First-principles data

When InAlP2 (P-4m2) containing 1.4×10²¹ Cd atoms/cm³ in place of 12.5% of the Al atoms (ordered alloy, neutral dopants in a periodic supercell, undoped r2SCAN lattice parameters, without SOC) is calculated with HSE06 on r2SCAN geometries (remark: not checked against measurements), the distance of the Fermi level below the top of the valence band when as many holes are added to the undoped host's rigid bands is 0.306 eV and the Fermi-level density of states N(E_F) for the same number of holes in rigid host bands is 9e+21 per eV per cm³.
We ran LAK on r2SCAN geometries on the F-43m SiGe host with zinc incorporated at 3.12% of the germanium lattice positions (7.3×10²⁰ cm⁻³) (ordered alloy, neutral dopants in a periodic supercell, undoped r2SCAN lattice parameters, without SOC) (remark: not checked against measurements) and found that its distance of the Fermi level below the top of the valence band when as many holes are added to the undoped host's rigid bands is 0.442 eV and its Fermi-level density of states N(E_F) for the same number of holes in rigid host bands is 5.6e+21 per eV per cm³.
When 2H-MoSe2 (P63/mmc) substitutionally doped with antimony to 6.7×10²⁰ cm⁻³ (2.08% of the selenium sites) (ordered uncharged dopants in a bulk layered crystal, r2SCAN+rVV10-optimized lattice of the undoped material, spin-orbit effects ignored) is calculated with TASK on r2SCAN+rVV10 geometries (remark: not checked against measurements), the distance of the Fermi level below the top of the valence band when as many holes are added to the undoped host's rigid bands is 0.305 eV and the Fermi-level density of states N(E_F) for the same number of holes in rigid host bands is 3.7e+21 per eV per cm³.
When the F-43m ZnSe host with phosphorus incorporated at 1.56% of the selenium lattice positions (3.4×10²⁰ cm⁻³) (periodic dopants in charge state q = 0, undoped lattice parameters from r2SCAN, w/o SOC) is calculated with TASK on r2SCAN geometries (remark: not checked against measurements), the distance of the Fermi level below the top of the valence band when as many holes are added to the undoped host's rigid bands is 0.092 eV and the Fermi-level density of states N(E_F) for the same number of holes in rigid host bands is 5.7e+21 per eV per cm³.
We ran LAK on r2SCAN geometries on InSb (F-43m) with Zn on 3.12% of the In sites (4.5×10²⁰ cm⁻³) (periodic array of neutral dopants, at the undoped r2SCAN+rVV10 lattice, no spin-orbit coupling) (remark: not checked against measurements) and found that its distance of the Fermi level below the top of the valence band when as many holes are added to the undoped host's rigid bands is 0.198 eV and its Fermi-level density of states N(E_F) for the same number of holes in rigid host bands is 3.6e+21 per eV per cm³.
When Ge-doped BAs (F-43m, 3.12% of As sites substituted, 1.1×10²¹ cm⁻³) (periodic dopants in charge state q = 0, undoped lattice parameters from r2SCAN, w/o SOC) is calculated with LAK on r2SCAN geometries (remark: not checked against measurements), the hole Fermi energy (E_v − E_F) with the acceptors replaced by host atoms and their holes compensated by jellium is 0.385 eV.
We ran DFT-r2SCAN on C-doped GaSb (F-43m, 6.25% of Sb sites substituted, 1.1×10²¹ cm⁻³) (regular array of uncharged dopant atoms, r2SCAN+rVV10-optimized cell of the undoped host, spin-orbit effects omitted) (remark: not checked against measurements) and found that its hole Fermi energy (E_v − E_F) with the acceptors replaced by host atoms and their holes compensated by jellium is 0.385 eV.
When the F-43m GaP host with germanium incorporated at 3.12% of the phosphorus lattice positions (7.7×10²⁰ cm⁻³) (periodic dopants in charge state q = 0, undoped lattice parameters from r2SCAN, w/o SOC) is calculated with TASK on r2SCAN geometries (remark: not checked against measurements), the distance of the Fermi level below the top of the valence band when as many holes are added to the undoped host's rigid bands is 0.229 eV and the Fermi-level density of states N(E_F) for the same number of holes in rigid host bands is 5.2e+21 per eV per cm³.
When the F-43m BP host with beryllium incorporated at 1.56% of the boron lattice positions (6.7×10²⁰ cm⁻³) (periodic dopants in charge state q = 0, undoped lattice parameters from r2SCAN, w/o SOC) is calculated with HSE06 on r2SCAN geometries (remark: not checked against measurements), the hole Fermi energy (E_v − E_F) with the acceptors replaced by host atoms and their holes compensated by jellium is 0.234 eV.
When cubic BN (F-43m) with Be at 1.56% of the B positions and a dopant density of 1.3 × 10²¹ /cm³ (periodic dopants in charge state q = 0, undoped lattice parameters from r2SCAN, w/o SOC) is calculated with TASK on r2SCAN geometries (remark: not checked against measurements), the E_V − E_F is 0.190 eV and the E_CBM − E_F is 5.602 eV.
We ran TASK on r2SCAN geometries on the F-43m ZnSe host with arsenic incorporated at 3.12% of the selenium lattice positions (6.9×10²⁰ cm⁻³) (periodic dopants in charge state q = 0, undoped lattice parameters from r2SCAN, w/o SOC) (remark: not checked against measurements) and found that its distance of the Fermi level below the top of the valence band when as many holes are added to the undoped host's rigid bands is 0.145 eV and its Fermi-level density of states N(E_F) for the same number of holes in rigid host bands is 7.2e+21 per eV per cm³.
We ran TASK on r2SCAN geometries on the F-43m GaP host with magnesium incorporated at 3.12% of the gallium lattice positions (7.7×10²⁰ cm⁻³) (periodic dopants in charge state q = 0, undoped lattice parameters from r2SCAN, w/o SOC) (remark: not checked against measurements) and found that its distance of the Fermi level below the top of the valence band when as many holes are added to the undoped host's rigid bands is 0.229 eV and its Fermi-level density of states N(E_F) for the same number of holes in rigid host bands is 5.2e+21 per eV per cm³.